## Ni(PF₃)₄ adsorbed on the Al/Ni-terminated (110) surface of NiAl precovered with Al at 12.2 nm⁻², periodic surface cell of 1.64 square nanometres
rev-vdW-DF2 results
longest Ni-P bond length within the adsorbate: 2.10 Å
F-P bond length within the adsorbate: 1.58 Å